Computed values

According to r2SCAN meta-GGA, KCu4S3 [P4/mmm] has a theoretical density of 4.68 g/cc, a ΔE vs. competing phases of 3 meV/atom, a cohesive energy E$_c$ of 3.68 eV/atom and a total DOS at the Fermi energy of 0.42 per eV per atom. As measured, KCu4S3 (P4/mmm) has a density of 4.565 g/cm³ (tetragonal, X-ray density).
According to r2SCAN meta-GGA, La2YbSb4 [P-4m2] has a ΔE$_f$ of -1.11 eV/atom.
According to r²SCAN, quasi-harmonic to first order, ScPdAs [P$\bar{6}$2m, hexagonal] has an α$_c$ (300 K, r²SCAN) of 7.8 ppm/°C.
At the r2SCAN meta-GGA level, LiSr2IO6 [C2/m] shows a ΔE$_f$ of -2.03 eV/atom.
At the DFT (PBE) level, BaTa2O6 [C2/m] shows a magnetic moment of 0.00 μ_B/atom.
At the a fit to the RPA's screening (on r²SCAN's bands) level, Mg$_2$AsN$_3$ [Cmc2$_1$, orthorhombic] shows an inverse screening length of 1.35 Å⁻¹.
According to DFT (PBE), Na$_3$Gd$_3$Se$_2$S$_4$ [P$\bar{3}$m1, trigonal] has a maximum local magnetic moment of 6.89 μ_B, a volume magnetization μ$_{0M}$ of 0.00 T and an E(lowest non-FM order) − E(FM) of -5 meV per magnetic atom.
At the DFT (PBE) level, Ta2AlB6 [P6/mmm] shows a ΔE$_f$ of -0.45 eV/atom.
At the r2SCAN meta-GGA level, FeGa$_2$ [I$\bar{4}$2d, tetragonal] shows a theoretical density of 7.66 g/cc, a ΔE vs. competing phases of 127 meV/atom and a cohesive energy E$_c$ of 3.43 eV/atom.
According to r²SCAN+U, α-mercurous molybdate has a theoretical density of 8.10 g/cc and a ΔE vs. competing phases of -27 meV/atom.
According to r2SCAN meta-GGA, HfTi$_8$C [R3m, rhombohedral] has a theoretical density of 5.72 g/cc, a cohesive energy E$_c$ of 5.32 eV/atom and a total DOS at the Fermi energy of 0.72 per eV per atom.
According to DFT (PBE), La$_3$IrSi [Pmc2$_1$, orthorhombic] has a ΔE$_f$ of -0.61 eV/atom.
At the r2SCAN meta-GGA level, AuCrS2 [P63/mmc] shows a theoretical density of 6.74 g/cc and a cohesive energy E$_c$ of 3.96 eV/atom.
According to r2SCAN meta-GGA, Mn$_5$FeC$_3$ [P2$_1$, monoclinic] has a theoretical density of 6.57 g/cc, a ΔE vs. competing phases of 37 meV/atom, a cohesive energy E$_c$ of 4.88 eV/atom and a total DOS at the Fermi energy of 0.44 per eV per atom.
At the r²SCAN+rVV10 level, RbTaOF$_4$ [C2/m, monoclinic] shows a bulk elastic modulus of 44 GPa.
At the r²SCAN+U level, BFeO12Te4Zn [I2_12_12_1, no. 24] shows a bulk elastic modulus of 30 GPa.